DFT results

| Compound | Method | Remark | Reaction barrier measured from the adsorbed reactant [eV] |
|---|---|---|---|
| the reaction CH2CHC(O)CCHC* → CHCHC(O)CCHC* + H* on Mo(110) | rev-vdW-DF2 | this method missed its lab check | 0.52 |